Simulation summary

BaGe$_{2}$HfO$_{7}$ (space group C2, #5) | r²SCAN | static permittivity: 13.2
O$_{4}$VZr (space group C2/m, #12) | r2SCAN+U and HSE06 | static permittivity: 15.7